| crystal | case | theory | remark | result |
|---|---|---|---|---|
| hydroxylated α-cristobalite SiO2(101) (single silanols, 4.9 OH/nm²) | reaction O-Zr(C5H5)(NMe2)2* + NH3 → O-Zr(NH2)(NMe2)2* + CpH (co-reactant's ligand exchange; following O-H* + ZrCp(NMe2)3 → O-Zr(C5H5)(NMe2)2* + HNMe2; the grafted Zr is bonded to one O of the surface), in-plane supercell area of 1.63 nm² | transition-state theory on rev-vdW-DF2//r²SCAN+rVV10 | r2SCAN+rVV10 missed its lab check on barriers; a barrierless path may exist; a higher saddle may lie on the way; the products lie above the transition state | common logarithm of the rate coefficient in s⁻¹ for reaction from the adsorbed state at T = 300 °C 1.2; common logarithm of the rate coefficient in s⁻¹ for reaction from the adsorbed state at T = 400 °C 3.0 |
| heterobilayer of SnSSe over ZrSe2, stacked AbC AcB, with atomic planes S, Sn, Se from the bottom up in the upper layer | stacking written from the bottom layer up, anion sites capitalized, lattice mismatch fully accommodated by strain | rev-vdW-DF2 | not checked against measurements; rough, as the gap is nearly or fully closed | electrostatic potential difference (vacuum above minus vacuum below) 329.0 mV; rigid-layer shear mode frequency 17.0 cm^-1; rigid-layer breathing mode frequency 32.0 cm^-1 |